Simulation summary

* SnSi3 (P-4m2), +2.25% uniaxial strain along [110], other dimensions held: PET-OMat-S (machine-learned potential) lowest zone-centre optic mode frequency (negative when imaginary) 101.6 cm^-1
* InScO₃ (C2/m): SevenNet-0+D3(BJ) (machine-learned potential) lowest zone-centre optic mode frequency (negative when imaginary) 50.08 cm^-1
* GeSb₂Se₄ (I-4m2): MACE-MPA-0 (machine-learned potential) lowest zone-centre optic mode frequency (negative when imaginary) -105.0 cm^-1
* CrRuCN (R3m): SevenNet-0 (machine-learned potential) (remark: doubtful: it relaxed to a cell whose proportions differ from the given one's by over 8%) lowest zone-centre optic mode frequency (negative when imaginary) 65.28 cm^-1
* BaFe₂PBi (I4mm): MACE-MPA-0 (machine-learned potential) lowest zone-centre optic mode frequency (negative when imaginary) 78.65 cm^-1
* TiS2 (P-3m1): PBE+D2 lowest zone-centre optic mode frequency (negative when imaginary) 139.5 cm^-1
* antifluorite K2O (Fm-3m), -1.6% uniaxial strain along [111]: DFT (LDA) lowest zone-centre optic mode frequency (negative when imaginary) 164.7 cm^-1
* Cd2SeTe (P-4m2), -1.6% biaxial strain in the (001) plane: PBE+SOC lowest zone-centre optic mode frequency (negative when imaginary) 33.19 cm^-1
* ordered ZnS₀.₅Se₀.₅ (P-4m2): Stillinger-Weber (force field) lowest zone-centre optic mode frequency (negative when imaginary) 138.7 cm^-1
* cadmium metastannate (CdSnO₃) (R32): SevenNet-0 (machine-learned potential) lowest zone-centre optic mode frequency (negative when imaginary) 78.31 cm^-1
* CoNi₃Si₈ (Pmmm), (001) biaxial strain, ε = +2%: DFT (PBE) lowest zone-centre optic mode frequency (negative when imaginary) 107.6 cm^-1
* CaMgFeH₆ (F-43m), (110) biaxial strain, ε = -1.5%: DFT (PBEsol) lowest zone-centre optic mode frequency (negative when imaginary) 178.0 cm^-1
* In₃AuP₄ (Pmmm): PET-MAD-S 1.6 (machine-learned potential) lowest zone-centre optic mode frequency (negative when imaginary) -225.7 cm^-1
* IrPdGe₂ (P2₁): PET-OMat-S (machine-learned potential) lowest zone-centre optic mode frequency (negative when imaginary) 65.22 cm^-1
* MgSnSe₂ (P4mm): rev-vdW-DF2 lowest zone-centre optic mode frequency (negative when imaginary) 26.57 cm^-1
* beta-Sn (I41/amd), +1% biaxial strain in the (001) plane: DFT (PBEsol) lowest zone-centre optic mode frequency (negative when imaginary) 39.36 cm^-1